Q: What does r2SCAN+rVV10 give for trigonal HfZn₃S₅ (P3m1)?
A: The calculated band gap is 0.0 eV.

Task: estimate the GW (G₀W₀@r2SCAN) result for monoclinic V₃InBa₂O₁₁ (P2₁/c).
Answer: calculated band gap 5.5 eV

Task: estimate the r2SCAN+U result for orthorhombic KCuCl₃ (potassium trichlorocuprate(II)) (Cmcm).
Answer: calculated band gap 0.9 eV

Q: What does DFT-HSE06 give for AlTiTaO6 (P21212)?
A: The calculated band gap is 4.2 eV.

Q: What does DFT-HSE06 give for AlMoO3 (R-3)?
A: The calculated band gap is 2.9 eV.

Q: What does DFT-r2SCAN give for trigonal Ti₂AlAgO₆ (P3̄m1)?
A: The calculated band gap is 2.2 eV.

Q: What does DFT-r2SCAN give for orthorhombic Y₄B₃ (Pmm2)?
A: The calculated band gap is 0.0 eV.

Task: estimate the DFT-HSE06 result for TaNb2O8 (P-1).
Answer: calculated band gap 3.8 eV

Task: estimate the r2SCAN+U result for orthorhombic CuLuO₃ (Cmc2₁).
Answer: calculated band gap 0.0 eV

Task: estimate the DFT-HSE06 result for tetragonal Mn₂YP₂ (I4/mmm).
Answer: calculated band gap 0.0 eV

Task: estimate the GW (G₀W₀@r2SCAN) result for orthorhombic TaAl₃Li₆F₂₀ (Cmm2).
Answer: calculated band gap 7.4 eV

Task: estimate the r2SCAN+rVV10 result for monoclinic MoCu₂Te₅ (P2).
Answer: calculated band gap 0.0 eV